Simulation summary

According to r2SCAN molecular dynamics, the recoil ejection of Si2HCl3 from the surface of HCl/Si(100) at a coverage of 6.8 HCl per nm² (starting from the clean p(2×2) buckled-dimer surface) (Si2HCl3 group with 2 Si–Si bonds to the solid and its Si at 3.16 Å below the outermost atom, launched as a whole with 23.22 eV along the outward normal, 1.18 nm² surface cell, T = 0 K, single trajectory) has a z(9.87 fs) − z(0) for Si2HCl3 of 0.510 Å, a z(20.24 fs) − z(0) for Si2HCl3 of 1.04 Å, a z(30.69 fs) − z(0) for Si2HCl3 of 1.54 Å, a z(41.23 fs) − z(0) for Si2HCl3 of 2.03 Å, a z(51.91 fs) − z(0) for Si2HCl3 of 2.50 Å and a z(64.59 fs) − z(0) for Si2HCl3 of 3.05 Å.